First-principles data

DFT-r2SCAN run on amorphous InGaZnO₄ with a low mass density of 4.75 g cm⁻³, O atom (bonded to 3 In; 2.85 Å from the defect) at interstitial H (charge -1; as H on metal; nearest metals Ga at 1.6 Å, In at 2.2 Å, Zn at 3.5 Å, Zn at 3.8 Å and In at 4.0 Å) (remark: not checked against measurements; a learned potential made the glass; usually not the lowest form at this charge; without the cell's charged background, about 0.2 eV higher per unit of positive charge; with the core hole its sign may differ) finished: O 1s binding energy shift in the initial-state approximation, relative to the O mean in the pristine film = -0.54 eV, ΔE_B(O 1s, initial state) with respect to the same site in the defect-free cell = -0.18 eV